Q: What does DFT (PBEsol) give for AlIn₂P₃ [P-3m1]?
A: The calculated band gap E_g is 0.0 eV.

When bulk AlCu (body-centered orthorhombic) is measured, the band gap is 0 eV (metallic, no gap).
Q: What does RPBE+D3 give for AlCu(110) [P4/mmm] (8.2 Å thick layer)?
A: The calculated band gap E_g is 0.0 eV.

Q: What does SCAN give for P(S) in iron pyrite (FeS₂) (P doping level: 12.5%)?
A: The net spin magnetic moment per cell is 1 μ_B and the largest local spin magnetic moment μ_spin is 0.319 μ_B.

Task: estimate the optB88-vdW result for neutral V(N) (site 2 of 4) in CHf₂N₄Zr₃ [Cm] (supercell size: 30 atoms).
Answer: average DOS within approximately ±0.4 eV of the Fermi level 0.298 states/eV per atom

Q: What does DFT (PBEsol) give for Ru₂Si(100) [Pnma] (5.2 Å thick layer)?
A: The surface energy γ is 2.7 J/m².

Task: estimate the DFT (PBE) result for trigonal tellurium(10-11) (5.3 Å thick layer).
Answer: surface energy γ 0.4 J/m²

Q: What does DFT (PBE) give for MgAg2Al [Fm-3m]?
A: The formation energy per atom is -0.2 eV/atom.

Task: estimate the DFT (PBEsol) result for PtRu [Pmn2₁].
Answer: average DOS within approximately ±0.2 eV of the Fermi level 1.193 states/eV per atom

Q: What does PBE+D3(BJ) give for a nanosheet of ordered W₀.₅Mo₀.₅Te₂ [C2/m] (N = 2 layers)?
A: The calculated E_g^dir is 0.986 eV.

Q: What does MACE-MPA-0 (machine-learned potential) give for neutral La(Sr) in LaO₆RuSr₂ [R-3] (pure-element reservoirs, 30-atom supercell) (remark: not the ground state)?
A: The defect formation enthalpy ΔH_f is -1.8 eV.

Q: What does r²SCAN0 give for neutral V(Te) (site 4 of 5) in BiGe₂SbTe₅ [Cm] (supercell size: 36 atoms) (remark: doubtful)?
A: The calculated widest band gap in the vicinity of the Fermi level is 0.983 eV and the calculated ε(lowest unoccupied) − ε(highest occupied) is 0.983 eV.

Q: What does DFT (LDA) give for Mg₂O₃Zn(001) [Immm] (18.2 Å thick layer)?
A: The calculated band gap E_g is 1.3 eV.

Task: estimate the PBE+D3(BJ) result for a sheet of BiSbSeTe2 [C2/m] (2 layers).
Answer: energy of cleavage 0.4 J/m²

Task: estimate the DFT (PBEsol) result for a neutral Br-on-S antisite (site 2 of 2) in a sheet of CoCrS2Br2 (36-atom cell).
Answer: average DOS within approximately ±0.4 eV of the Fermi level 0.319 states/eV per atom, spin polarization near E_F 7.20 %, net spin magnetic moment per cell 18.46 μ_B and largest local spin magnetic moment μ_spin 2.509 μ_B

Q: What does RPBE+D3 give for rock-salt tin arsenide(001) [Fm-3m] (14.3 Å thick layer) (remark: doubtful: it includes the strain energy of another functional's geometry)?
A: The surface energy γ is 0.6 J/m².

Q: What does HSE06@PBE give for ordered GaP₀.₅As₀.₅(11-20) [P3m1] (5.9 Å thick layer)?
A: The ionisation energy is 5.8 eV.